Task: estimate the PET-OMAD-S (machine-learned potential) result for a (001)-oriented Pb2 S3 Sn1 surface (Immm, orthorhombic) (t_film = 12.4 Å).
Answer: surface energy 0.36 J/m2